Computed values

Task: estimate the scalar-relativistic r2SCAN result for a pair of neutral Co and Sb atoms in vacuum (lowest-energy state found, zero impact parameter, as a function of c.m. collision energy) (remark: not checked against measurements).
Answer: distance of closest approach (at 300 eV) 0.859 Å, distance of closest approach (at 1000 eV) 0.619 Å and distance of closest approach (at 3000 eV) 0.4459 Å

Q: What does r2SCAN+rVV10 on r2SCAN geometries give for an extra Na atom in porous organosilicate glass (SiCOH) with two methyl groups to three Si (charge 0, mean over cells' lowest sites) (remark: not checked against measurements; the glass is a bond-switching model)?
A: The solution energy (against bulk Na) is 0.68 eV and the solution energy (against a free Na atom) is -0.45 eV.

Task: estimate the B2GP-PLYP-D3(BJ)//ωB97X-D3(BJ) result for the gas-phase ion-pair formation e⁻ + CdMe → Cd⁺ + CH3⁻ + e⁻ (remark: not checked against measurements).
Answer: thermochemical threshold energy at 0 K 9.25 eV

Task: estimate the PBEsol on rescaled r2SCAN geometries result for H migration by the interstitial mechanism in TaN in P-62m (remark: not checked against measurements).
Answer: migration barrier for diffusion along [001] (without zero-point energy) 2.21 eV and migration barrier for diffusion along [001] (with zero-point energy from r2SCAN) 2.18 eV